DFT results

ωB97X-D3(BJ) run on reactant complex of the gas-phase protolysis MgCp2 + N2H4 → Mg(NH2NH)Cp + CpH, 2S+1 = 1 finished: Mg-C distance (bond that the reaction breaks) = 2.36 Å, Mg-C Mayer bond order (bond that the reaction breaks) = 1.16, H-N distance (bond that the reaction breaks) = 1.01 Å, H-N Mayer bond order (bond that the reaction breaks) = 0.97, Mg-N distance (bond that the reaction forms) = 2.21 Å, Mg-N Mayer bond order (bond that the reaction forms) = 0.37